Computed values

NH3 precursor or reactant on an unpassivated cubic TaN (100) surface, distorted, molecularly adsorbed at 0.65 per nm²
functional: r²SCAN+rVV10
remark: the thin slab distorts; the surface is metastable, as it has a lower form
d_min(N_ads-Ta_surf): 2.27 Å
largest change in N–H bond distance upon adsorption: 0.005 Å